Calculated properties

Within PBEsol, AcCoNi2 in R-3m is found to have a total magnetic moment per atom of 0.42 μ_B/atom. Within r²SCAN+rVV10, VBSeS3 in C2/m (remark: the magnetic order is undecided) is found to have a total magnetic moment per atom of 0.00 μ_B/atom. BaMnIrO6 in P-31c was studied in r2SCAN, where its total magnetic moment per atom equals 0.00 μ_B/atom. RbAgSnBi2 in Pnma was studied in r²SCAN+rVV10, where its total magnetic moment per atom equals 0.00 μ_B/atom. Y2C3Sb in P-1 was studied in r²SCAN+rVV10, where its total magnetic moment per atom equals 0.00 μ_B/atom. Co4Ni8Zn3Ga in Pm-3m was studied in r2SCAN, where its total magnetic moment per atom equals 0.67 μ_B/atom. TaCo6Zn in Fm-3m was studied in r2SCAN, where its total magnetic moment per atom equals 0.89 μ_B/atom. MgSn3Te4 in Pm-3m was studied in r²SCAN+rVV10, where its total magnetic moment per atom equals 0.00 μ_B/atom.